Calculated properties

aqueous oxidation of the SiF-Si back bond at a corner site of an H-capped Si10 cluster modelling silicon (111), by HO2⁻, 3 additional explicit water molecules, 1 M etchant, stepwise oxidation; ωB97M-V/SMD//B3LYP-D4 (remark: this method missed its lab check); intermediate (bond intact) ΔE_el vs. infinitely separated reactants -55.5 kJ mol⁻¹; ΔE_el of the second saddle point vs. separated reactants, Si-O forms, Si-Si breaks, O-O breaks and H transfer -22.2 kJ mol⁻¹
aqueous oxidation of the Si-Si bond of Si(OSiH3)(SiH3)(OH)-SiH3 (a cluster model of silicon with oxygen) by peracetic acid, 3 additional explicit water molecules, 1 M etchant, stepwise oxidation; ωB97M-V/SMD//B3LYP-D4 (remark: this method missed its lab check); electronic energy of the intermediate adduct with respect to the isolated reactants -8.9 kJ mol⁻¹; electronic energy of the second transition state relative to the separated reactants (Si-O forms, Si-Si breaks and O-O breaks) 13.4 kJ/mol